Calculated properties

[GGA-PBEsol] Fe3Mn2 (C2/m, no. 12): V/N = 10.7 Å^3/atom
[HSE] PtSn3S4Se4 (P3m1, no. 156): calculated widest band gap in the vicinity of the Fermi level = 0.801 eV, calculated electronic gap between occupied and empty levels = 0.801 eV
[AM05] Zn2Hg2CdTe5(100) surface (C2, no. 5), t_film = 20.0 Å (remark: doubtful: it includes the strain energy of another functional's geometry): surface energy per unit area = 0.46 J/m^2
[HSE] Zr4Pd3PtSnGeSi2 (Cm): harmonic average of the effective mass of holes over crystal directions = 0.484 m_e, Zr4Pt4SnGeSi2–Zr4Pd4SnGeSi2 mixing energy (Pm endmembers as reference) = 0.841 meV atom⁻¹
[HSE] HgNaCsTe2 (C2/m, no. 12), neutral V_Cs, 30-atom supercell, elemental reference states (remark: doubtful: it includes the strain energy of another functional's geometry): E_form = 3.65 eV
[GGA-PBEsol] ordered Ta0.5Nb0.5Se4(100) surface (P422, no. 89), t_film = 11.8 Å: surface energy per unit area = 0.17 J/m^2
[r²SCAN] hexagonal CrSi2, S_Cr, 1 of 9 replaced: calculated electronic gap between occupied and empty levels = 0.048 eV
[r2SCAN+D3(BJ)] UO2Br (Cmcm, no. 63), sheet, 2 monolayers: net spin moment = 0.25 μB per atom
[HSE12s] CsFr3H4O4 (P1, no. 1) (remark: doubtful: it includes the strain energy of another functional's geometry): FrHO–CsHO mixing energy (Cmc21 endmembers as reference) = 0.780 meV atom⁻¹
[rVV10] ZrTiSe4 (P2/m), Bi substituting for Zr, 1 in 4: substitution energy = 3.61 eV
[HSE12s] Ti2Pt2InSb (I-42d), neutral Pt vacancy, 24-atom cell: calculated widest band gap in the vicinity of the Fermi level = 0.452 eV, calculated electronic gap between occupied and empty levels = 0.452 eV
[r2SCAN+SOC] NbTi4CN4 (R3m, no. 160), neutral V_Nb, cell size N_atoms = 40: near-Fermi-level density of states (DOS, window half-width ≈ 0.4 eV) = 0.335 states/eV per atom
[r2SCAN+D3(BJ)] UO2F2 (R-3m, no. 166), sheet, 2 monolayers: energy of cleavage = 0.21 J/m^2
[r2SCAN+SOC] HfTe (P-6m2) (remark: doubtful: it includes the strain energy of another functional's geometry): enthalpy of formation = -0.75 eV/atom
[HSE] YVO4 (C2/c): calculated widest band gap in the vicinity of the Fermi level = 4.346 eV, calculated electronic gap between occupied and empty levels = 4.346 eV; vs experiment: YVO4 (I41/amd): band gap = 3.7 eV (phosphor host, Eu activated)
[HSE] Cr3N(11-20) surface (P6_322, no. 182), t_film = 11.5 Å: calculated VBM–CBM gap = 0.00 eV
[HSE] AlPd2Pt (I4/mcm, no. 140), Ag_Pt, 1 of 8 replaced: substitution energy = 0.60 eV
[r2SCAN+D4] Zn2Mg2S3Se (R3m, no. 160), Ga_Zn (next to 4 S), 1 of 8 replaced (remark: doubtful: the moment doesn't fit the electron count, so bands are partly filled on this k-mesh): total magnetization of the cell = 0.627 μ_B, highest spin moment of any atom = 0.162 μ_B
[r2SCAN+SOC] YLa4Mg5(110) surface (P4/mmm, no. 123), t_film = 11.0 Å: calculated VBM–CBM gap = 0.00 eV
[DD-r2SCANH] tetragonal Br2CsF2Rb (I4mm), potassium substituting for rubidium, substitution level 1/5: calculated widest band gap in the vicinity of the Fermi level = 5.766 eV, calculated electronic gap between occupied and empty levels = 5.766 eV
[WC] TiTaMo2 (Cmcm), (001) surface, 9.0 Å film (remark: doubtful: it includes the strain energy of another functional's geometry): surface energy per unit area = 2.68 J/m^2
[GGA-PBEsol] CeBr3(10-10) surface (P6_3/m, no. 176), t_film = 13.8 Å: highest spin moment of any atom = 0.988 μ_B
[GGA-PBEsol] AgCo (P-6m2, no. 187): a-axis length = 2.693 Å, c-axis lattice parameter = 13.07 Å
[GGA-PBEsol] ZnRu5Nb4 (P4/mmm, no. 123), neutral Nb_Ru (next to 8 Nb and 6 Ru), 40-atom supercell, elemental reference states (remark: doubtful: the cell isn't fully relaxed): E_form = -0.37 eV
[HSE] Sc8Ta (I4/mmm), (001) surface, 9.0 Å film: near-Fermi-level density of states (DOS, window half-width ≈ 0.2 eV) = 0.922 states/eV per atom
[DFT-LDA] Si4C3Ge (Amm2, no. 38), neutral V_Si (next to 2 C), 32-atom supercell, elemental reference states (remark: doubtful: it includes the strain energy of another functional's geometry): E_form = 0.21 eV
[HSE] Fe2Co2Ni (I4mm), (100) surface, 3.7 Å film (remark: doubtful: the run may have ended in a false, metastable or unconverged electronic or spin state): net spin moment = 2.20 μB per atom
[HSE] Sc4CoNi3 (P4/mmm), (110) surface, 4.4 Å film (remark: doubtful: it includes the strain energy of another functional's geometry): surface energy per unit area = 1.51 J/m^2
[r²SCAN] CrB-type ZrSi, Pb_Si, 1 of 12 replaced: near-Fermi-level density of states (DOS, window half-width ≈ 0.4 eV) = 0.343 states/eV per atom
[HSE03] CaCs2Cl2I2(100) surface (I4/mmm, no. 139), t_film = 8.1 Å: electron affinity = 1.50 eV
[r²SCAN] Ga2TeSe4 (I4/m, no. 87): V/N = 26.8 Å^3/atom
[r²SCAN] Sc5P4O (I4), V substituting for Sc (13-fold site), 1 in 15: substitution energy = 2.14 eV